According to HSEsol, ScGeBi$_3$Se$_7$ [P3m1] (+1.8% shear strain between [0001] and [11-20]) has a theoretical E$_{gap}$ of 1.1 eV. At the r2SCAN level, Ca3ZrSn2O9 [Cmmm] (on the lattice of Pb3ZrSn2O9) (remark: doubtful) shows a hole effective mass (harmonic mean over directions) of 1.240 m_0. At the r²SCAN+D3(BJ) level, a sheet of GaSe (remark: doubtful) shows a hole effective mass (harmonic mean over directions) of 3.052 m_0. According to LDA, delta′-Ti2N [I41/amd] has a Fermi-level density of states of 0.409 states/eV per atom. According to WC, tungsten trisulphide [P4/ncc] has a m$_e$* of 0.39 m_0. According to HSE06@PBE, Cd2ZnSTe2 [Imm2] (+1% biaxial strain in the (001) plane) has a theoretical E$_{gap}$ of 1.5 eV. At the PBE level, RuNbO4 [Cmmm] (+0.8% uniaxial strain along [100]) shows a largest O–ligand distance in the first coordination shell of 2.045 Å and a ⟨ε$_⊥$⟩ of -0.169 %. According to r2SCAN, CsGaO$_2$ [Fd$\bar{3}$m] (at 15 GPa) has a mean atomic volume of 17 Å3/atom. According to PW91, GeSi$_4$C [Imm2] has a theoretical E$_{gap}$ of 0.0 eV. At the PBEsol level, Ti$_3$CN$_2$ [Immm] (+2.4% biaxial strain in the (010) plane) shows a mean atomic volume of 10 Å3/atom. At the LDA level, NbMoSe2Te2 [P3m1] (remark: doubtful: it includes the strain energy of another functional's geometry) shows a formation energy per atom of -0.6 eV atom⁻¹. At the r²SCAN+rVV10 level, Ge2As2Te5 [P-3m1] (+1.2% biaxial strain in the (0001) plane) (remark: doubtful: the gap is so narrow that the bands may be inverted) shows a m$_e$* of 0.07 m_0. At the PBE level, ordered Ga$_{0.4}$Al$_{0.6}$As [I$\bar{4}$m2] (+0.8% biaxial strain in the (001) plane) shows a mean atomic volume of 24 Å3/atom. At the PET-OMat-S (machine-learned potential) level, HfTaPd2Si4 [Pm] shows a mean atomic volume of 16 Å3/atom. At the GW (G₀W₀@PBE) level, B1 lithium chloride shows a theoretical E$_{gap}$ of 9.2 eV. In the lab, it shows a band gap of 9.4 eV (rock salt, mostly low-temperature values). According to PBE, ReMn$_5$Pt$_2$ [P4/mmm] (+3% biaxial strain in the (001) plane) has an out-of-plane strain ε$_⊥$ for the (001) orientation of -1.476 %. According to GFN1-xTB (tight binding), ordered InP$_{0.8}$Sb$_{0.2}$ [R3m] (+2% biaxial strain in the (11-20) plane) has a mean atomic volume of 28 Å3/atom. At the MS2 level, VWO$_4$ [I$\bar{4}$m2] shows a mean atomic volume of 10 Å3/atom. At the PET-MAD-S 1.6 (machine-learned potential) level, ordered Mg$_{0.5}$Zn$_{0.5}$O [Pmc2$_1$] (+1.6% uniaxial strain along [100]) shows a mean atomic volume of 12 Å3/atom. At the PBEsol level, FeGeSi [Fmmm] (+1.5% biaxial strain in the (001) plane) shows a magnetization M of 0.0 μB per atom. At the PBE0@PBE level, HfSi$_2$N$_4$ [Cc] shows a theoretical lowest direct bandgap of 4.003 eV. According to SevenNet-l3i5 (machine-learned potential), GeHfO4 [P21/m] (+3% uniaxial strain along [100]) (remark: doubtful) has an elastic strain energy of 3.609 meV atom⁻¹ and a uniaxial normal stress (compression negative) of 2.213 GPa. At the GFN1-xTB (tight binding) level, Ga4Al4NP7 [Cm] shows a mean atomic volume of 21 Å3/atom. At the PBE level, Ga$_3$N$_2$As [Imm2] shows a density of states within about 0.2 eV of the Fermi energy of 0.048 states/eV per atom. According to PET-OMat-S (machine-learned potential), PtPd$_2$NiSi$_4$ [Pm] has a lowest optical phonon frequency at Γ (imaginary shown as negative) of 73.79 cm^-1. At the PBE level, AuCuSn$_2$ [P$\bar{3}$m1] shows a density of states within about 0.2 eV of the Fermi energy of 0.340 states/eV per atom and a mean Fermi velocity ⟨v$_F$⟩ of 11.04 10⁵ m/s. At the PBE level, La$_2$ScAlO$_6$ [I4/m] (+1% uniaxial strain along [100]) shows a theoretical E$_{gap}$ of 3.5 eV. At the PBEsol level, HfTi3O8 [Cm] (+3.6% biaxial strain in the (001) plane, other dimensions held) shows a ⟨d$_{NN}$⟩ of 1.883 Å, a shortest O–neighbor distance in the first coordination shell of 1.745 Å and a largest O–ligand distance in the first coordination shell of 2.510 Å. At the PBE level, Al5P4As [I-4] (-1% biaxial strain in the (001) plane) shows a theoretical E$_{gap}$ of 1.5 eV. At the HSE06@PBE level, LaSiGeTaO$_8$ [I$\bar{4}$m2] (+1.5% biaxial strain in the (100) plane, other dimensions held) shows a theoretical lowest direct bandgap of 4.978 eV. According to PBEsol, Ni$_2$AgAl$_2$ [R$\bar{3}$m] has a density of states within about 0.2 eV of the Fermi energy of 0.512 states/eV per atom, a free-carrier plasma energy averaged over all directions of 5.143 eV, a bare in-plane plasma frequency ω$_p$,ab of 5.364 eV, an ω$_p$ ∥ c of 4.669 eV, a mean ρ$_0$ × λ over crystal directions of 10.11 10⁻¹⁶ Ω m² and a resistivity–mean free path product in the basal plane of 8.948 10⁻¹⁶ Ω m². According to PBEsol, MgCoAu [Amm2] (at 5 GPa) has a Fermi-level density of states of 0.800 states/eV per atom, a spin polarization around the Fermi energy of -57.34 % and a largest single-site spin moment (m$_{max}$) of 1.534 μ_B.